- Ir_5 adsorbed on O-for-N substituted TiN(111) (the next N layer fully replaced by O), most stable cluster geometry obtained, surface reaction not included: DFT-PBEsol (remark: the same calculation in r2SCAN+rVV10 missed its lab check; rests on an intact structure that is metastable against reacting with the surface; an idealized termination) average adatom–adatom binding energy per atom of the cluster, isolated-adatom reference (positive = attractive) 2.85 eV, E_detach (one atom to an isolated adatom) 3.85 eV, E_f/atom, referenced to the bulk metal 3.27 eV, binding energy per atom relative to free atoms (positive = bound) 5.10 eV, ΔE of fission into supported clusters of size 3 and 2 4.83 eV